First-principles data

[r²SCAN] AlTaIn2B8 (P6/mmm, hexagonal): calculated band gap = 0.00 eV
[rSCAN] Pb2Se3S (R-3m, rhombohedral) (remark: doubtful: it includes the strain energy of another functional's geometry): formation energy = -0.09 eV per atom